Calculated properties

| crystal | space group | method | largest spin moment on one atom [μB] |
|---|---|---|---|
| V2TiHfO8 | #8 | LDA+U | 1.003 |